DFT results

We ran DFT (r2SCAN) on TaWMo4 (space group Cmmm) (1 + 1 superlattice) and found that its Ta–neighbour distance averaged over the 8 closest atoms is 2.775 Å.